Calculated properties

Calculations on a-Si<sub>26</sub>Te<sub>74</sub> with r²SCAN with HSE06's shift (remark: a learned potential made the glass) yield a refractive index at a wavelength of 1550 nm of 3.247.